Formula & Symmetry & Case & Theory & Remark & Result & experiment \\
\hline
CdZn₄S₃Se₂ & Cm, no. 8 & As_{Se} defect (site 2 of 2), on 1 of 6 sublattice sites & LDA & doubtful & substitution energy 1.93 eV & - \\
Mg₂Cd₂Se₃Te & P3m1, no. 156 & - & PBE & - & volume 30.1 Å³/atom & - \\
half-Heusler ScPdSb & - & (110) face, 8.9 Å slab & WC & doubtful: it includes the strain energy of another functional's geometry & surface energy 1.43 J/m2 & - \\
Cs₂RbI₃ & I4/mmm, no. 139 & (110) face, 7.5 Å slab & PBEsol & - & ionization potential 5.51 eV & - \\
ZnAl2Se4 & I-4 & - & PBE & - & bulk modulus 38 GPa & bulk modulus 43.7 GPa (defect chalcopyrite, second-order Birch-Murnaghan fit, high-pressure X-ray diffraction) \\
ferroelectric LiNbO3 & R3c & neutral Li interstitial, 40-atom cell, from the pure elements & AM05 & doubtful: it includes the strain energy of another functional's geometry & formation energy -0.66 eV & - \\
TaNbO₅ & P1, no. 1 & Ti_{Ta} defect (site 3 of 3), on 1 of 6 sublattice sites & r²SCAN & - & net spin moment of the cell 1 μB; largest spin moment on one atom 0.099 μB & - \\
hexagonal indium nitride & - & O_{N} defect, on 1 of 18 sublattice sites & PBE & - & lattice constant a 3.587 Å; lattice constant c 5.804 Å; mean distance from the doped site to its 4 nearest neighbours 2.260 Å; change in volume per atom 0.609 % & - \\